Simulation summary

Formula & System & Theory & Calculated electronic band gap [eV] \\
\hline
CdSe & (10-10) film, about 15 Å thick & HSE06 & 1.96 \\